DFT results

With LDA, we obtain for an isolated sheet of dithallium oxide (Tl2O) (R-3m) (2-layer) a mean electron mass of 0.10 electron masses.
Calculations on Bi5SbS2Te7 (Cm) with rVV10 yield a mean electron mass of 0.12 electron masses.
Calculations on LiLa2NbO6 (P21/c) with PBEsol yield a mean electron mass of 2.05 electron masses.
Calculations on Pb3SnS3Se (R3m) with r2SCAN (remark: doubtful) yield a mean electron mass of 0.14 electron masses.
Calculations on K2In2AsP (P-1) with r2SCAN+D3(BJ) (remark: doubtful) yield a mean electron mass of 0.22 electron masses.
With rVV10, we obtain for Bi2S2Se (R-3m) a mean electron mass of 0.16 electron masses.
Calculations on an isolated sheet of WSTe (R3m) (4-layer) with r2SCAN+rVV10+SOC yield a mean electron mass of 0.59 electron masses.
With HSE06, we obtain for ordered BeHg0.5Zn0.5Te2 (P3m1) a mean electron mass of 0.16 electron masses.
Calculations on Al5GaS6 (Cm) with rev-vdW-DF2 yield a mean electron mass of 0.80 electron masses.
Calculations on MgIn2SnO6 (R3) with OFR2 yield a mean electron mass of 0.22 electron masses.
Calculations on potassium azide (KN3) (R-3m) with r2SCAN yield a mean electron mass of 1.05 electron masses.
With r2SCAN-L, we obtain for SrPb3Ti2O8 (Amm2) (remark: doubtful) a mean electron mass of 0.71 electron masses.